Simulation summary

Within r²SCAN, Fe2NbIn in #123 is found to have a mean interband ε2 from 800 to 2500 nm of 38.